DFT results

Crystal  Space group  Case  Functional  Remark  Result
In<sub>8</sub>PdNi<sub>3</sub>  Pm-3m  -  MACE-MPA-0 (machine-learned potential)  -  average volume per atom 20.9 Å³/atom
TaH  Cccm  -  HSE06  doubtful: it includes the strain energy of another functional's geometry  heat of formation -0.25 eV/atom
NiFe<sub>2</sub>Mn  I4/mmm  +2% biaxial strain in the (001) plane, other dimensions held  r2SCAN  doubtful: it relaxed to a cell whose proportions differ from the given one's by over 8%  net spin moment 2.47 μB/atom
Nb<sub>2</sub>TaTiC<sub>2</sub>  P3m1  -  mBEEF  doubtful: it includes the strain energy of another functional's geometry  heat of formation -0.57 eV/atom